First-principles data

Within transition-state theory with Eckart tunneling on PW6B95-D3(BJ)//ωB97X-D3(BJ), the gas-phase reaction HfCpCl3 + cyclo[NHSiH2NHSiH2] → Hf(NHSiH2NHSiH2(cyclo[CHCHCHCHCH]))Cl3 (second reactant: a molecular model of a silazane ring of two Si; surface modeled: silicon nitride) (remark: not checked against measurements; another of the model's groups binds in the highest saddle, which may lie too low; a structure keeps a stray imaginary mode) is found to have a log₁₀ of the rate coefficient in cm³ molecule⁻¹ s⁻¹ at 100 °C in the high-pressure limit of -27.3, a log₁₀ of the rate coefficient in cm³ molecule⁻¹ s⁻¹ at 200 °C in the high-pressure limit of -25.0, a log₁₀ of the rate coefficient in cm³ molecule⁻¹ s⁻¹ at 300 °C in the high-pressure limit of -23.5 and a log₁₀ of the rate coefficient in cm³ molecule⁻¹ s⁻¹ at 400 °C in the high-pressure limit of -22.5.